Computed values

Q: What does PET-MAD-S 1.6+D3(BJ) (machine-learned potential) give for In4Ga2Se5S in P3m1?
A: The formation energy from the elements is -0.7 eV atom⁻¹.